Simulation summary

revPBE run on WN [Fm-3m, no. 225] (remark: doubtful: it includes the strain energy of another functional's geometry) finished: total energy with respect to the WC structure type = 405.6 meV atom⁻¹
PET-MAD-S 1.6 (machine-learned potential) run on zinc-blende NbN [F-43m] finished: total energy with respect to the WC structure type = 479.8 meV atom⁻¹
PET-MAD-S 1.6 (machine-learned potential) run on MoP [P63/mmc], started as NiAs type finished: total energy with respect to the WC structure type = 30.77 meV atom⁻¹